Calculated properties

* tetragonal K2MgCl2I2 in I4/mmm, no. 139, neutral K vacancy, 35-atom cell: HISS total spin magnetic moment of the cell 1 μB
* monoclinic NaTmS2O8 in P21/m, no. 11, (010) surface plane, 6.9 Å film: DFT-HSE06 E_vac − E_CBM 4.05 eV
* Lu2Ge2O7 in C2/m, neutral Ge vacancy, 33-atom cell, from the pure elements: r2SCAN-L (remark: doubtful: it includes the strain energy of another functional's geometry) defect formation enthalpy ΔH_f 11.22 eV
* monoclinic CsI4 in P21/c, no. 14, (001) surface plane, 5.1 Å film: PET-MAD-S 1.6 (machine-learned potential) surface energy σ 0.08 J m-2
* monoclinic ordered In0.6Ga0.4Te in C2/m, no. 12, (100) surface plane, 10.9 Å film: DFT-HSE06 computed band gap 0.00 eV
* SnI2 in C2/m, Te substituting for I (site 2 of 3), 1 in 18: rVV10 (remark: doubtful: the moment doesn't fit the electron count, so bands are partly filled on this k-mesh) total spin magnetic moment of the cell 0.750 μB, largest single-site spin moment (m_max) 0.257 μB
* HgZn4SSe4 in R3m, P substituting for Se (site 1 of 4), 1 in 12: EV93 computed widest DOS gap near the Fermi level E_F 1.049 eV, computed energy of the lowest unoccupied state relative to the highest occupied state 0.000 eV
* VNi3Se4 in P-43m, Cr substituting for V, 1 in 4: AM05 (remark: doubtful: it includes the strain energy of another functional's geometry) substitution energy E_sub 0.83 eV
* Zr2Ru3In in P4/mmm, neutral C interstitial, 24-atom cell, from the pure elements: r2SCAN+D3(BJ)-ATM defect formation enthalpy ΔH_f 0.87 eV
* cubic perovskite strontium metasilicate, Nb replacing Si, 1 in 8: PBEsol+DMFT long-time d-shell moment in the paramagnet (maximum over sites) 0.900 μB, max. instantaneous d moment 1.502 μB
* orthorhombic CaN6 in Fddd, no. 70: DFT-r2SCAN G_H 26.11 GPa, Young's modulus (Voigt–Reuss–Hill average) 67.12 GPa, Poisson's ratio (Voigt–Reuss–Hill average) 0.285, longitudinal sound velocity v_l (polycrystalline) 6.239 km/s, transverse acoustic velocity v_T in polycrystalline form 3.418 km/s, Debye temperature derived from elastic moduli 480.4 K
* monoclinic Mg2ZrRh in C2/m, no. 12, neutral Zr vacancy, 32-atom cell: DFT-r2SCAN average outward displacement of the defect's nearest neighbors -0.047 angstrom, largest displacement magnitude among host-lattice atoms 0.244 angstrom
* rhombohedral NaBa3SrTa3O12 in R-3m, no. 166: DFT-PBEsol Γ-point frequency of the computational cell's topmost phonon branch 828.4 cm^-1
* hexagonal Sr3CoC3P3 in P63/m, no. 176: DFT-HSE06 volume per atom 22.8 Å³/atom
* CeRu2P2 in I4/mmm: r2SCAN-L average DOS within approximately ±0.4 eV of the Fermi level 1.087 states/eV per atom
* monoclinic Sc3Cu4Si4 in C2/m, no. 12, neutral Cu vacancy, 33-atom cell, from the pure elements: DFT (LDA) (remark: doubtful: it includes the strain energy of another functional's geometry) defect formation enthalpy ΔH_f 1.63 eV